We ran r²SCAN+rVV10 on the etch step (*Ge)2(*GeI)GeI + HCl(g) → (*Ge)2GeICl + *GeHI (HCl breaking the Ge-Ge dimer bond) on I-terminated Ge(100)-(2×1) (one I per dimer atom) (simulation box with 1.28 nm² in-plane area) and found that its length of the new germanium–chlorine bond in the reaction product is 2.21 Å and its length of the new germanium–hydrogen bond in the reaction product is 1.58 Å.